Calculated properties

Compound	Symmetry	Theory	Volume [Å³ per atom]
Sc₆Sn₂O	P3̄m1	BEEF-vdW	20.0
MgGeS₃	Pnma	PBEsol	18.0
ordered Mg₀.₂₅Cd₀.₇₅Se	P4̄m2	HSE06	28.4
BePb₃Te₃S	R3m	PBEsol	33.0